At the r2SCAN ΔSCF on r2SCAN+rVV10 geometries level, an F atom (in C5HF6O2; bonded to C; F-C 1.31 Å; one of 2 alike) of reacted hexafluoroacetylacetone (enol) (split into C5HF6O2 (on Ga and N) and H (on N)) on clean (101̄0) surface of GaN (surface coverage 1.01 nm⁻²) (remark: not checked against measurements; other products may be lower) shows a ΔEB(F 1s) vs. F bonded to C in gas-phase Hhfac, mean of 3 alike atoms of -0.93 eV, an initial-state part of the F 1s shift (relative to F bonded to C in gaseous Hhfac, a mean over 3 such atoms) of 0.17 eV and a final-state (screening) part of the F 1s shift (relative to F bonded to C in gaseous Hhfac, a mean over 3 such atoms) of -1.10 eV.

At the PBEsol ΔSCF on r2SCAN+rVV10 geometries level, an F atom (in a molecule with no bond to the surface; bonded to C; one of 6 alike) of intact adsorbed hexafluoroacetylacetone (enol) on amorphous Si₃N₄ (NH₂: 4.3 nm⁻², NH: 4.3 nm⁻²) (surface coverage 0.86 nm⁻²) (remark: not checked against measurements; one small patch, and a learned potential made the glass; the surface is metastable, as it has a lower form; at best metastable, as a reacted form is lower; less sure, as electrons probably drifted into a level that the hole pulls down) shows a ΔEB(F 1s) vs. F bonded to C in gas-phase Hhfac, mean of 6 alike atoms of -1.71 eV.

At the PBEsol ΔSCF on r2SCAN+rVV10 geometries level, an F atom (in C5HF6O2; bonded to C; one of 6 alike) of reacted hexafluoroacetylacetone (enol) (split into C5HF6O2 (on Sn) and H (on O)) on bare r-SnO₂(110) (rutile phase) (surface coverage 0.78 nm⁻²) (remark: not checked against measurements; other products may be lower) shows a ΔEB(F 1s) vs. F bonded to C in gas-phase Hhfac, mean of 6 alike atoms of -0.90 eV.

At the PBEsol ΔSCF on r2SCAN+rVV10 geometries level, an F atom (bonded to Si of the surface; F-surface Si 1.61 Å) of reacted XeF2 (split into Xe (with no bond to the surface) and 2 × F (on Si)) on Cl–Si(111) (one Si–Cl bond per top-layer atom) (surface coverage 0.87 nm⁻²) (remark: not checked against measurements; other products may be lower) shows a F 1s core-level shift (CLS) from the line of F bound to Xe in gas-phase XeF₂ of -1.06 eV.

According to r2SCAN ΔSCF on r2SCAN+rVV10 geometries, an F atom (bonded to Hf of the surface) of intact adsorbed ClF3 on amorphous HfO₂ surface at a coverage of 6.7 F atoms per nm² (surface coverage 0.84 nm⁻²) (remark: not checked against measurements; one small patch, and a learned potential made the glass; the surface is metastable, as it has a lower form; partly dissociated, with a bond stretched by over 18%; at best metastable, as a reacted form is lower) has a ΔBE(F 1s) vs. F bonded to Cl at 1.71 Å in ClF₃(g) of -2.74 eV, an initial-state part of the F 1s shift (relative to F bonded to Cl in gaseous ClF3, 1.71 Å from its heavy neighbour) of -1.02 eV and a final-state (screening) part of the F 1s shift (relative to F bonded to Cl in gaseous ClF3, 1.71 Å from its heavy neighbour) of -1.72 eV.

At the r2SCAN ΔSCF level, F on O's site next to interstitial H in alpha-quartz GeO2 (P3121) (charge 0, atom: F with 1 Ge at 1.75 Å, part of the defect) (remark: such values missed their lab check, which had only other elements) shows a F 1s core-level shift with respect to F_O in the +1 charge state of -2.83 eV, an initial-state contribution to the F 1s core-level shift relative to substitutional F on the O site in charge state +1 of -2.90 eV and a final-state screening term in ΔEB(F 1s) relative to F_O(q = +1) of 0.07 eV.

At the PBEsol ΔSCF on r2SCAN+rVV10 geometries level, an F atom (in F3S, which has no bond to the surface; bonded to S; F-S 1.53 Å) of reacted SF6 (split into F3S (with no bond to the surface) and 3 × F (on Ga)) on clean (110) surface of GaAs (surface coverage 0.74 nm⁻²) (remark: not checked against measurements; other products may be lower; less sure, as electrons probably drifted into a level that the hole pulls down; a charge-transfer final state, so the main line may lie higher) shows a F 1s core-level shift (CLS) from the line of F bound to S in gas-phase SF₆ of -1.67 eV.

According to PBEsol ΔSCF on r2SCAN+rVV10 geometries, an F atom (in F5Mo; bonded to Mo, and to 2 La of the surface; F-Mo 2.07 Å, F-surface La 2.70 to 2.71 Å) of reacted MoF6 (split into F5MoO (with O from the slab, on La) and F (on La)) on adsorbate-free hexagonal La₂O₃(0001) (surface coverage 0.83 nm⁻²) (remark: not checked against measurements; other products may be lower; a little less sure, as it converged slowly) has a F 1s core-level shift (CLS) from the line of F bound to Mo in gas-phase MoF₆ of -3.46 eV.